compound  space group  case  theory  remark  result
CrNaKF₆  P6₃mc  -  PBE+U  -  total magnetic moment per atom 0.22 Bohr magnetons per atom
MoTiTe₄  P3̄m1  -1% biaxial strain in the (0001) plane  rev-vdW-DF2  -  near-Fermi-level density of states (DOS, window half-width ≈ 0.4 eV) 0.453 states/eV per atom; energy difference ΔE with respect to the unstrained lattice 1.978 meV atom⁻¹; average in-plane stress (tensile positive) -1.025 GPa
W₃V  Cmmm  -1% biaxial strain in the (001) plane  PBE  -  cell volume per atom 15.4 Å3/atom
MgGeO2  Cmc21  -  MACE-MPA-0 (machine-learned potential)  doubtful: it includes the strain energy of another functional's geometry  formation energy from the elements -1.76 eV atom⁻¹